Calculated properties

Formula	Space group	Case	observed	Method	Remark	Result
N1 Ti1 V1	P3m1, No. 156	neutral titanium vacancy (Vac_Ti), 27-atom supercell	-	PBEsol+DMFT	-	max. long-lived d moment (PM state) 0.419 μ_B; maximum equal-time d-shell moment 1.905 μ_B
stannite-type Cu2CdSiTe4	-	tungsten-on-copper substitution (W_Cu), 25% W doping	-	HSE06 hybrid DFT	-	computed E_LUMO − E_HOMO 0.000 eV
Ge1 Mn3 Si1	R-3m, No. 166	-	-	r2SCAN meta-GGA	-	ΔH_f -0.12 eV atom⁻¹
C1 Ge3 Si2	I-4m2, No. 119	-	-	DFT-LDA	-	average volume per atom 17.3 A^3/atom
As2 Cu1 Pd7	I4/mmm, No. 139	-	-	DFT (PBEsol)	doubtful: it relaxed to a cell whose proportions differ from the given one's by over 8%	DOS within ~0.4 eV of E_F 0.489 states/eV per atom
At2 Cd1	R-3m, No. 166	-	-	PET-MAD-S 1.6+D3(BJ) (machine-learned potential)	-	average volume per atom 37.5 A^3/atom
Cs2PuO2Cl4	C2/m	(001) surface, 5.9 Å film	-	PBEsol+SOC	doubtful: differences from other cells or methods may come from unequal k-meshes, smearings or other settings	maximum local spin moment 1.848 μ_B; largest single-atom μ_orb (magnitude) 1.630 μ_B
Ca2MgPd3Sb4	P-4m2	neutral Sb vacancy (site 1 of 3), 30-atom cell	-	r2SCAN meta-GGA	-	mean radial displacement of the defect's first coordination shell (positive outward) 0.080 angstrom; max. displacement of host atoms 0.237 angstrom
Mo4 Rh5 Zn1(101) surface	P4/mmm, No. 123	slab thickness = 8.1 Å	-	HSE06 hybrid DFT	-	workfunction 4.21 eV
Hg1 Mg2 S4 Zn1(11-20) surface	P3m1, No. 156	slab thickness = 9.9 Å	-	HSEsol	-	computed electronic band gap 2.70 eV
chalcopyrite copper aluminum diselenide	-	-	band gap = 2.71 eV (chalcopyrite)	HSE06 hybrid DFT	-	computed largest gap near E_F 2.322 eV; computed E_LUMO − E_HOMO 2.322 eV
Bi1 Br6 Rh1	-	neutral bismuth vacancy (V_Bi) in a sheet, 32-atom simulation cell, with respect to the elemental phases	-	vdW-DF2	doubtful: it includes the strain energy of another functional's geometry	ΔE_f 3.90 eV
Ag1 Bi1 Ca2 S4	P2/m, No. 10	-	-	r2SCAN meta-GGA	-	average volume per atom 22.9 A^3/atom
Au1 Pd1	Pmma, No. 51	-	-	r2SCAN meta-GGA	-	DOS within ~0.2 eV of E_F 0.623 states/eV per atom; mean Fermi velocity ⟨v_F⟩ 4.062 10⁵ m/s
MnPtCuAl	F-43m	(110) surface, 8.5 Å film	-	HSE06 hybrid DFT	doubtful: it includes the strain energy of another functional's geometry	surface energy σ 1.34 J m⁻²
Sr2TiOsO6	Fm-3m	N substituting for O, 1 in 18	-	HSE06 hybrid DFT	doubtful: the cell isn't fully relaxed	DOS within ~0.4 eV of E_F 0.198 states/eV per atom